First-principles data

When Li3PSO3 in Cm is calculated with MACE-MPA-0 (machine-learned potential), the formation energy is -2.06 eV atom⁻¹.

We ran r²SCAN on CuAl in P2_1/m and found that its formation energy is -0.19 eV atom⁻¹. In the lab, CuAl (C2/m) shows a formation enthalpy of -9.8 kcal/mol (298 K).

When Ni3Pt2Co2 in R3m is calculated with SevenNet-l3i5 (machine-learned potential), the formation energy is 0.04 eV atom⁻¹.

When MnCo4 in I4/m is calculated with optPBE-vdW (remark: doubtful: it includes the strain energy of another functional's geometry), the formation energy is 0.09 eV atom⁻¹.

We ran r²SCAN on BaO in P6_3/mmc and found that its formation energy is -2.72 eV atom⁻¹. As measured, BaO (Fm-3m) has a formation enthalpy of -559 kJ/mol (298 K).

We ran SCAN+rVV10 on Al2Te3 in R-3 and found that its formation energy is -0.37 eV atom⁻¹. As measured, Al2Te3 (phase not stated) has a formation enthalpy of -78 kcal/mol (298 K, combustion microbomb calorimetry).

When MgIn2 in C2/c is calculated with vdW-DF3-opt2 (remark: doubtful: it includes the strain energy of another functional's geometry), the formation energy is -0.06 eV atom⁻¹.

When CsRbAu2S4 in P4/m is calculated with PBEsol, the formation energy is -0.59 eV atom⁻¹.

When Sn3GeSe4 in P2/c is calculated with PBEsol, the formation energy is -0.39 eV atom⁻¹.

We ran PBEsol on Pd3Ag2Sn in Cmmm and found that its formation energy is -0.31 eV atom⁻¹.

When Hg4BeTe5 in I-4 is calculated with OFR2 (remark: doubtful: it includes the strain energy of another functional's geometry), the formation energy is -0.21 eV atom⁻¹.

When In3Al2N2P3 in R3m is calculated with PET-OMat-S (machine-learned potential), the formation energy is -0.25 eV atom⁻¹.